DFT results

non-crystalline SiO$_2$ with 4.1 surface OH per nm², reaction O-H* + O-Cu(acac)* → (O)2Cu* + Hacac (later ligand exchange; following O-H* + Cu(acac)2 → O-Cu(acac)* + Hacac; the grafted Cu is bonded to one O and one OH of the surface), 1.45 nm² slab cell
functional: transition-state theory on HSE06-D3(BJ)//r2SCAN+rVV10
remark: r2SCAN+rVV10 missed its lab check on barriers; may be largely strain; one patch of a glass that a learned potential made; the products lie above the transition state
log10(k/s⁻¹) at 100 °C: 2.4
log10(k/s⁻¹) at 200 °C: 4.4
log10(k/s⁻¹) at 300 °C: 5.8
log10(k/s⁻¹) at 400 °C: 6.7

amorphous InGaZnO4 with 6.9 OH per nm², reaction O-H* + Sn(OMe)4 → O-Sn(OMe)3* + MeOH (first ligand exchange), 1.16 nm² cell
functional: transition-state theory on rev-vdW-DF2//r2SCAN+rVV10
remark: r2SCAN+rVV10 missed its lab check on barriers; one patch of a glass that a learned potential made; the products lie above the transition state
log10 of the rate constant (s⁻¹) for reaction from the adsorbed state at 100 °C: 6.5
log10 of the rate constant (s⁻¹) for reaction from the adsorbed state at 200 °C: 7.5
log10 of the rate constant (s⁻¹) for reaction from the adsorbed state at 300 °C: 8.1
log10 of the rate constant (s⁻¹) for reaction from the adsorbed state at 400 °C: 8.5

atomic Cl adsorbed on Al/Ni-terminated NiAl(110) precovered with 22.4 Ni per nm², 0.94 nm² cell
functional: rev-vdW-DF2
remark: the surface itself rearranges; the layer rearranges into a lower form than its reference
net adsorbate charge (Bader partitioning of the electron density): -0.47 e
work function change upon adsorption, ΔΦ: 0.12 eV
highest adsorbate normal-mode frequency (harmonic approximation): 260 1/cm

zinc-blende InP, Fe incorporated on the In sublattice, charge -1, spin 2, about D2d symmetry, nucleus: Fe with 4 P at 2.43 Å, part of the defect and with the most spin
functional: r2SCAN on HSE06 geometries
spin-up minus spin-down electron count in the atom's Voronoi cell: 3.509 electrons

bare monoclinic-phase HfO$_2$ ($\bar{1}$11) substrate, surface Hf atom (bonded to 6 O, and to F of the adsorbate; 1.6 Å below the adsorbate-free surface's top heavy atom; one of 3 alike) beside the adsorbed product of the step WF5* → WF4* + F* (earlier: WF6 dissociates at its bond to F), coverage = 0.76/nm2
functional: r2SCAN ΔSCF on r2SCAN+rVV10 geometries
remark: its lab check passed, but had no case like this; its calibration, in a metal, may not carry over; the product may have lower forms; less sure for a transition metal in a compound
BE(Hf 4f7/2) relative to E$_{vac}$ of the surface prior to adsorption (single-line experimental calibration): 21.80 eV

non-crystalline Al$_2$O$_3$ carrying 7.2 OH per nm² of surface, C atom (in a molecule with no bond to the surface; bonded to 3 C and Ru; one of 2 alike) of intact adsorbed tricarbonyl(2,3-dimethylbutadiene)ruthenium, coverage = 0.90/nm2
functional: PBEsol ΔSCF on r2SCAN+rVV10 geometries
remark: its lab check passed, but had no case like this; one small patch, and a learned potential made the glass; the surface is metastable, as it has a lower form
BE(C 1s) relative to E$_{vac}$ of the surface prior to adsorption (single-line experimental calibration): 290.62 eV

ZrHfO$_4$ (space group Pc, monoclinic), S incorporated on the O sublattice, 2Hf+2Zr-coordinated O site (mean 2.19 Å), net spin polarization 1 μB in the +5 charge state and 0 μB in the +4 charge state, +4 state taken in its metastable configuration
functional: HSE06
remark: it has rearranged away from the named sites; one charge is never the lowest (negative U); an unsure charge correction; a lower structure may be missing; such values missed their lab check
relaxation energy in charge state +5, from the equilibrium geometry of charge state +4: 1.56 eV
relaxation energy in charge state +4, from the equilibrium geometry of charge state +5: 2.28 eV

pristine (001) facet of monoclinic-phase WO$_3$, ordered monolayer of C6H6O (R-OH → RO* + H*, R = phenyl, H* on a surface anion)
functional: rev-vdW-DF2
remark: not checked against measurements; a small difference, which magnifies errors; at one density or more, protons moved, so the layer isn't quite the equation's product
differential reaction energy per molecule from 1.84 to 3.69 molecules/nm² (negative = favorable): -1.4 eV

bare anatase TiO2(001), etch step CH2F2(g) → CH2 (on 2 O) + 2 F (each on 1 Ti), with the surface's Ti-O and Ti-O parted (CH2F2 breaking its C-F bond), 1.28 nm² cell
functional: r2SCAN+rVV10
remark: not checked against measurements; the surface is metastable, as it has a lower form
adsorption energy before reaction (negative if bound): -0.73 eV
ΔE$_{rxn}$ (separated reactants → product): -4.45 eV

gaseous Mg2(C9H20NSi)4 in the saturated vapor over solid Mg2(C9H20NSi)4 (C9H20NSi has SMILES C[Si](C)(C)[N-]C1CCCCC1), molecular crystal in the P$\bar{1}$ structure, primitive cell of 1 formula unit
functional: r2SCAN-D4//rev-vdW-DF2
remark: the same calculation in rev-vdW-DF2 missed its lab check on differences between like compounds; melting and decomposition are ignored; this method overstates metal-organics' vapor pressures, on average over tenfold; a very soft mode may overstate the entropy and pressure
mole fraction in the saturated vapor at a total pressure of 1 Torr: 0.32

orthorhombic PdSi (space group Pnma, orthorhombic), freestanding [100]-oriented nanowire, 0.64 nm in diameter,, 12 atoms/cell, cell formula Pd$_6$Si$_6$, 300 K, I ∥ wire axis
functional: RPBE on rescaled r2SCAN geometries
remark: not checked against measurements
ballistic conductance G with a rigid -0.2 eV shift of the Fermi level: 1.72 G₀
ballistic conductance G with a rigid -0.1 eV shift of the Fermi level: 2.46 G₀
ballistic conductance G with a rigid +0.1 eV shift of the Fermi level: 1.05 G₀
ballistic conductance G with a rigid +0.2 eV shift of the Fermi level: 1.00 G₀

a-InZnO (In:Zn = 1:2), O atom (bonded to 4 In at 2.12 to 2.34 Å), quenched sample no. 4, free of defects
functional: HSE06 on r2SCAN geometries
remark: such values missed their lab check; a learned potential made the glass
¹⁷O quadrupole coupling C_Q (eQV_zz/h): 2.67 MHz

bare W(110), band of the C-H stretch of CH3 bonded to Si and W (the lower in wavenumber of 2 such; 2 modes per cell) at the reacting site after the step SiMe3(NMe2) → SiMe3* + NMe2*, 1.1 nm² cell
functional: r2SCAN+rVV10
remark: such values missed their lab check in r2SCAN+rVV10; the product may have lower forms
harmonic band position averaged over modes with intensities as weights: 2578 1/cm
0→1 transition wavenumber (Morse oscillator estimate): 2446 1/cm
ν̃_harm with H replaced by ²H: 1884 1/cm

amorphous In-Ga-Zn-O (In:Ga:Zn = 1:4:1), O atom (neighbours Ga at 1.83 Å (which has 4 O), Ga at 1.89 Å (4 O), In at 2.20 Å (5 O)), undefected host, quenched structure no. 3, broadening width 1 eV, energies corrected to reproduce the experimental peak in ZnO
functional: r2SCAN with half a core hole
remark: such values missed their lab check; a learned potential made the glass
photon energy at which the O K-edge absorption cross section first reaches 0.25 Mb: 532.63 eV
centre of gravity of the oxygen K-edge X-ray absorption spectrum over 528–548 eV: 538.85 eV
energy of the 1st of 5 peaks in the oxygen K-edge X-ray absorption spectrum: 534.3 eV
O K-edge photoabsorption peak location (no. 2 of 5): 536.5 eV
O K-edge photoabsorption peak location (no. 3 of 5): 539.6 eV
position of the 4th of 5 absorption peaks at the O K edge: 542.6 eV

the intermediate in the aqueous cleavage of the In-N bond of InF2(H2O)-NHIn(OH)2(H2O) (a cluster model of InN) by H2O2 (keeping its O-O bond), 3 further explicit waters, etchant at 1 mol/L, a path on which the metal first binds the new group; at this point: with the bond whole and a new group other than water on the metal
functional: B3LYP-D4/C-PCM
In–N distance to the leaving group: 2.202 angstrom

cubic NiSi$_2$ (space group Fm$\bar{3}$m, cubic), fluorite structure, (001)[110] shear, other stress components relaxed
functional: RPBE
true shear stress at a shear strain of 1.4%: 0.97 GPa
true shear stress at a shear strain of 3.5%: 2.49 GPa
true shear stress at a shear strain of 7%: 4.74 GPa
true shear stress at a shear strain of 10.5%: 6.25 GPa
true shear stress at a shear strain of 14%: 7.60 GPa
true shear stress at a shear strain of 17.5%: 9.38 GPa